First-principles data

Mg14YLa in P-6m2
functional: r2SCAN meta-GGA
resistivity–mean free path product along the worst axis: 26.6 ×10⁻¹⁶ Ω m²

Cu3PtMg2 in R-3m
functional: r2SCAN meta-GGA
resistivity–mean free path product along the worst axis: 25.6 ×10⁻¹⁶ Ω m²

Pd9Ti2Te in P4/mmm
functional: r2SCAN meta-GGA
resistivity–mean free path product along the worst axis: 41.1 ×10⁻¹⁶ Ω m²

AuRu2Y5 in I4/mcm
functional: r2SCAN meta-GGA
resistivity–mean free path product along the worst axis: 35.0 ×10⁻¹⁶ Ω m²

PdYbGe in Imm2
functional: r2SCAN meta-GGA
resistivity–mean free path product along the worst axis: 38.5 ×10⁻¹⁶ Ω m²
transport spin polarization: 6 %

La2MgZn4In3 in P-4m2
functional: r2SCAN meta-GGA
resistivity–mean free path product along the worst axis: 30.3 ×10⁻¹⁶ Ω m²

PtZrCa in P4/nmm
functional: r2SCAN meta-GGA
resistivity–mean free path product along the worst axis: 54.7 ×10⁻¹⁶ Ω m²

RuMgB in Fddd
functional: r2SCAN meta-GGA
resistivity–mean free path product along the worst axis: 27.9 ×10⁻¹⁶ Ω m²